When CuBTe (Fm-3) is calculated with r2SCAN+rVV10, the mass per unit volume is 5.03 g/cm³, the E_hull (compound itself excluded from the hull) is 249 meV per atom, the crystal binding energy relative to isolated atoms is 4.11 eV per atom and the DOS at EF is 0.37 per eV per atom.
We ran HSE06, as a correction to r2SCAN+rVV10 on a Ti6WO15(001) slab (P21/m) and found that its HSE06 depth of the valence band maximum below the vacuum level is 9.87 eV and its depth of the HSE06 conduction band edge below the vacuum level at the most stable surface is 7.13 eV.
When CsPd2AlGe (I4/mmm) is calculated with r2SCAN+rVV10, the mean atomic volume is 22.3 Å³ per atom.
We ran HSE06+D3 on InSiTe3 (R-3) and found that its mean atomic volume is 28.9 Å³ per atom.
We ran DFT (r2SCAN) on Ta4Ga2C3 (P-3m1) and found that its heat of formation is -0.55 eV per atom.
When an ordered Zr0.25Ti0.75Si(001) slab (Pmmn) is calculated with RPBE, the RPBE ΔE_ads(*C) is 1.87 eV.
We ran DFT (r2SCAN) on La4CuGaAs2F2 (P63/mmc) and found that its shear modulus G is 36 GPa and its E is 92 GPa.
When CsNi3Ge2Si2 (R-3m) is calculated with r2SCAN+rVV10, the bulk modulus B is 41 GPa.
When BaSrTa2O7 (Immm) is calculated with DFT (r2SCAN), the heat of formation is -3.33 eV per atom.
We ran DFT (r2SCAN) on a TiSnO3(11-20) slab (R3m) and found that its surface energy is 0.58 J m-2.
When Rb3BiSe3 (P213) is calculated with r2SCAN+rVV10, the total magnetic moment per atom is 0.00 Bohr magnetons per atom.
We ran DFT (r2SCAN) on LiCuSb (F-43m) and found that its mass per unit volume is 5.88 g/cm³, its crystal binding energy relative to isolated atoms is 3.02 eV per atom and its DOS at EF is 0.371 per eV per atom.
We ran DFT (r2SCAN) on W2MoZn (P4/nmm) and found that its total magnetic moment per atom is 0.00 Bohr magnetons per atom.
We ran DFT (r2SCAN) on NaSr3AlSb2Se2 (P2/m) and found that its shear modulus G is 25 GPa and its E is 62 GPa.
We ran DFT (r2SCAN) on monoclinic lanthanum phosphate and found that its heat of formation is -3.30 eV per atom. Experiment gives LaPO4 (P21/c) a formation enthalpy of -1912.5 kJ/mol (monoclinic, 298 K).
When Ba2NiPtO6 (R-3m) is calculated with r2SCAN+U (remark: the magnetic order is undecided), the maximum local magnetic moment is 1.61 μ_B, the spontaneous magnetization is 0.18 T, the absolute spin polarisation at the Fermi level is 35 % and the min(E_non-FM) − EFM is -20 meV per magnetic atom.
We ran r2SCANh on AgPbCu15Zn7Sn8S32 (P1) and found that its E_hull (compound itself excluded from the hull) is 24 meV per atom.
We ran DFT (PBEsol) on the (100) surface of Ta3W8N18 (Amm2) and found that its surface energy is 2.18 J m-2.
We ran DFT (r2SCAN) on RuSeS (P213) and found that its mean atomic volume is 16.3 Å³ per atom.
When Ba6Mg19In4 (F-43m) is calculated with BEEF-vdW, the total magnetic moment per atom is 0.00 Bohr magnetons per atom.
We ran r2SCAN+rVV10 on a RbGa3Te4(100) slab (P2/m) and found that its H2O adsorption energy with the functional used in this calculation is -0.72 eV.
We ran DFT (r2SCAN) on BaSi2Te5 (Fd-3m) and found that its theoretical electronic band gap is 1.24 eV.
We ran r2SCAN+rVV10 on K3Au (Cmce) and found that its mean atomic volume is 47.4 Å³ per atom.
We ran DFT (r2SCAN) on a BaZnS2(01-12) slab (P3121) (remark: perhaps lowered by a distortion) and found that its surface energy is 0.59 J m-2.
When a Ti2Co3Si(20-21) slab (P63/mmc) is calculated with DFT (r2SCAN), the surface energy is 2.62 J m-2.
When a tetragonal potassium hexafluoroantimonate(001) slab (P42/mcm) is calculated with DFT (r2SCAN), the surface energy is 0.21 J m-2.
When TlNb3O8 (C2/m) is calculated with r2SCAN+rVV10, the total magnetic moment per atom is 0.00 Bohr magnetons per atom.
When YScCoRuGa2 (Pmc21) is calculated with DFT (r2SCAN), the maximum local magnetic moment is 1.40 μ_B, the spontaneous magnetization is 0.00 T, the absolute spin polarisation at the Fermi level is 0.00 % and the min(E_non-FM) − EFM is -30 meV per magnetic atom.
When BaCu2SnSeS3 (Ama2) is calculated with DFT (r2SCAN), the mean atomic volume is 24.4 Å³ per atom.
When La2Pt (Pnma) is calculated with DFT (r2SCAN), the mean atomic volume is 34.4 Å³ per atom.
We ran r2SCAN+rVV10 on ordered Mg1.5Cd0.5RhCuSb2 (Pm) and found that its mean atomic volume is 19.9 Å³ per atom.
We ran r2SCAN+rVV10 on Cu2HgGeTe4 (P21/m) and found that its heat of formation is -0.07 eV per atom.